First-principles data

Pt17Te31 in P3m1, trigonal was studied in r2SCAN+rVV10, where its formation energy equals -0.40 eV per atom.
Within HSE06 hybrid DFT, Ba4TiTe2O12 in R-3m, rhombohedral is found to have a computed least direct gap of 4.17 eV and a computed band gap with spin-orbit coupling of 4.17 eV.
Within r2SCAN meta-GGA, an A15 V3Ni(111) slab is found to have a surface energy of 2.83 J/m².
Within r2SCAN+rVV10, a Ba3CaAs2F2(10-1) slab in P21, monoclinic (remark: about 0.3 eV more on a face of like energy) is found to have a semilocal ionisation energy of 2.87 eV and a semilocal electron affinity of 1.10 eV.
Sn5O6 in P21/c, monoclinic was studied in HSE06 hybrid DFT, where its computed least direct gap equals 2.51 eV.
Within r2SCAN meta-GGA, the (104) surface of Ti3NbTc4 in I4/mmm is found to have a work function of 3.95 eV.
Within r2SCAN+rVV10, without spin-orbit coupling, averaged at 300 K, over all directions, silicon disulfide in Fdd2, orthorhombic is found to have a mean hole mass of 5.37 mₑ.
Within r2SCAN meta-GGA, ZnGa2P2S in Pmn21, orthorhombic is found to have a formation energy of -0.66 eV per atom.
Within r2SCAN meta-GGA, a CuHg8Cd7O16(010) slab in C2/m, monoclinic (remark: may be polar) is found to have a surface energy of 0.78 J/m².
Within r2SCAN meta-GGA, Ta9S in P4/nmm is found to have a density of 15.40 g/cm³, an energy above competing phases of 22 meV/atom, a cohesive energy of 7.66 eV/atom and a states at Fermi level of 0.99 per eV per atom.
TlIn7P8S32 in P-4, tetragonal was studied in HSE06+D3, where its formation energy equals -0.44 eV per atom.
Within r2SCAN meta-GGA, a CuAsTe(201) slab in Pnma, orthorhombic is found to have a work function of 4.71 eV.